First-principles data

Task: estimate the r2SCAN result for Rh₂As (#225) (r2SCAN structure).
Answer: product ρλ of resistivity and mean free path (constant mean free path) 10.3 ×10⁻¹⁶ Ω m²

Q: What does PBEsol on r²SCAN geometries give for an additional bismuth atom in the amorphous Al₂O₃ matrix (charge 0, mean over cells' lowest sites) (remark: not checked against measurements; a learned potential made the glass)?
A: The solution energy (against bulk Bi) is 3.41 eV and the solution energy (against a free Bi atom) is 0.51 eV.

Task: estimate the r²SCAN+rVV10 result for the band of the bend of OH bonded to Si (mixed with the antisymmetric Si-O stretch of OH bonded to Si; motion of the slab's own bonds; the 2nd highest in wavenumber of 4 such; one mode per cell) at the reacting site before the step O-H* + HfCl4 → O-HfCl3* + HCl on amorphous SiO2 with 4.1 OH per nm² (1.5 nm² cell) (remark: one small patch, and a learned potential made the glass).
Answer: share of the named motion in the band 43 %

Q: What does transition-state theory on rev-vdW-DF2//r²SCAN+rVV10 give for (ethylcyclopentadienyl)(pyrrolyl)ruthenium adsorbed on β-Si₃N₄(0001) with 6.0 OH/nm² and 6.0 NH/nm² (1.50 nm² cell) (remark: not checked against measurements; the slab has a lower form)?
A: The Arrhenius activation energy of molecular desorption (250 °C) is 0.88 eV, the log10 of the rate constant of molecular desorption in s⁻¹ (150 °C) is 7.8, the log10 of the rate constant of molecular desorption in s⁻¹ (250 °C) is 9.8, the log10 of the rate constant of molecular desorption in s⁻¹ (350 °C) is 11.1 and the log10 of the rate constant of molecular desorption in s⁻¹ (450 °C) is 12.1.